DFT results

With r2SCAN+rVV10, we obtain for the cubic Zr2RhCu (111) surface (space group No. 225) a surface energy of 2.01 J/m2. With r2SCAN, we obtain for the trigonal BNGS (10-10) surface (space group No. 150) a surface energy of 1.04 J/m2. With r2SCAN, we obtain for the tetragonal Co5Si2B (001) surface (space group No. 140) a surface energy of 2.00 J/m2. Calculations on the anatase-type zirconium dioxide (101) surface (space group No. 141) with r2SCAN yield a surface energy of 0.97 J/m2. In the lab, ZrO2 (monoclinic, P21/c) shows a mean surface energy of 1.9 J/m² (surface enthalpy, derived from calorimetric data).